We ran r²SCAN+rVV10 on the full-Heusler Pd2YSb (100) surface and found that its surface formation energy is 1.30 J m⁻². We ran DFT (r2SCAN) on the CsCl-type CuY (111) surface and found that its surface formation energy is 1.29 J m⁻². When a (010)-oriented surface of La-Ni compound LaNi (Cmcm) (nonmagnetic calculation) is calculated with DFT (r2SCAN), the surface formation energy is 0.60 J m⁻². We ran DFT (r2SCAN) on a (10-11)-oriented surface of Au-Cd compound Au7Cd (P-6m2) and found that its surface formation energy is 0.99 J m⁻². When the α-quartz BeF2 (01-11) surface is calculated with DFT (r2SCAN), the surface formation energy is 0.85 J m⁻². We ran r²SCAN+rVV10 on a (001)-oriented surface of tantalum tungsten rhenium selenide Ta8W3Re5Se2 (P4mm) and found that its surface formation energy is 0.31 J m⁻². We ran DFT (r2SCAN) on a (0001)-oriented surface of La-Mg-Ga compound LaMgGa (P-62m) and found that its surface formation energy is 1.16 J m⁻². When the CrB-type SrGe (010) surface is calculated with DFT (PBE), the surface formation energy is 0.37 J m⁻². When a (110)-oriented surface of niobium ruthenium boride Nb3Ru5B2 (P4/mbm) is calculated with DFT (r2SCAN), the surface formation energy is 3.04 J m⁻². When a (110)-oriented surface of Ti-Ag-Au compound Ti6AgAu (Pm-3) is calculated with DFT (r2SCAN), the surface formation energy is 2.29 J m⁻². When the B2 AlPd (111) surface (Pm-3m) is calculated with DFT (r2SCAN), the surface formation energy is 1.56 J m⁻². When a (109)-oriented surface of Ta-Nb-Os-Au compound Ta2Nb4OsAu2 (I4/mmm) is calculated with DFT (r2SCAN), the surface formation energy is 1.90 J m⁻². We ran DFT (r2SCAN) on a (110)-oriented surface of Nb-Ni-Ir compound NbNiIr (Imm2) (nonmagnetic calculation) and found that its surface formation energy is 2.12 J m⁻². We ran DFT (r2SCAN) on a (11-20)-oriented surface of Re-Tc compound Re3Tc (P6_3/mmc) and found that its surface formation energy is 3.17 J m⁻². When a (100)-oriented surface of La-Mg-Al compound LaMgAl (Imma) is calculated with DFT (r2SCAN), the surface formation energy is 1.09 J m⁻². We ran DFT (r2SCAN) on the delta-Al3Ni2 (0001) surface (nonmagnetic calculation) and found that its surface formation energy is 1.86 J m⁻². We ran r²SCAN+D4 on the (001) surface of ThNBr (P4/nmm) and found that its surface formation energy is 0.18 J m⁻². When a (112)-oriented surface of zirconium iridium phosphide ZrIrP (Imm2) is calculated with DFT (r2SCAN), the surface formation energy is 1.99 J m⁻². When the (311) surface of YRh2 (Fd-3m) is calculated with DFT (r2SCAN), the surface formation energy is 1.92 J m⁻². When the (010) surface of WNiB (Cmcm) (no spin) is calculated with DFT (r2SCAN), the surface formation energy is 3.00 J m⁻². We ran DFT (r2SCAN) on a (10-10)-oriented surface of sudburyite (PdSb) (P6_3/mmc) and found that its surface formation energy is 0.74 J m⁻². When the pyrochlore Ti2Y2O7 (111) surface is calculated with DFT (r2SCAN) (remark: may be polar), the surface formation energy is 1.45 J m⁻². We ran DFT (r2SCAN) on a (150)-oriented surface of tungsten molybdenum boride WMoB (Cmcm) and found that its surface formation energy is 3.12 J m⁻². When the LuNd4Li5Se2S8 (1-21) surface (P-1) is calculated with DFT (r2SCAN), the surface formation energy is 0.48 J m⁻².